Simulation summary

According to DFT-PBE, rhombohedral Cd2AlNbS6 [R3, no. 146] (under biaxial strain of +0.75% in the (11-20) plane) has a lattice constant a of 6.415 Å, a lattice constant c of 18.50 Å, a density of 4.083 g/cm³, a mean distance to the nearest neighbour of 2.414 Å, a shortest distance from Al to its first shell of neighbours of 2.395 Å and a longest distance from Al to its first shell of neighbours of 2.493 Å.